- Ag2H2OSe (Pm, monoclinic): MACE-MPA-0 (machine-learned potential) cell volume per atom 16.8 Å^3/atom